DFT results

1. ordered Zr$_{0.25}$Ti$_{0.75}$ (P6$_{3}$/mmc, no. 194), (0001) surface, 7.0 Å thick layer: PET-MAD-S 1.6 (machine-learned potential) specific surface energy 2.12 J/m²
2. C54 titanium disilicide (Fddd, no. 70), (010) surface, 10.2 Å thick layer: DFT-PBEsol specific surface energy 2.18 J/m²
3. ordered In$_{0.5}$Ga$_{0.5}$As (Cm, no. 8), (010) surface, 6.2 Å thick layer: PET-OMAD-S (machine-learned potential) specific surface energy 0.58 J/m²
4. MoAlSi (P3$_{2}$12, no. 153): DFT (LDA) density of states within about 0.4 eV of the Fermi energy 0.443 states/eV per atom
5. Ba$_{3}$HfO$_{5}$ (I4/mcm, no. 140): PBE+U electron band mass 0.40 m0
6. hexagonal close-packed sodium, (0001) surface, 9.3 Å thick layer: DFT-PBEsol vertical distance between the film's topmost and bottommost nuclei 6.155 Å
7. SnGe$_{2}$N$_{4}$ (P2$_{1}$/m, no. 11), (010) surface, 4.8 Å thick layer: DFT-PBEsol specific surface energy 1.93 J/m²
8. rock-salt potassium iodide, (001) surface, 17.5 Å thick layer: DFT (LDA) IP 5.87 eV; vs measured: KI (Fm-3m): ionisation energy = 7.19 eV (photoelectric threshold)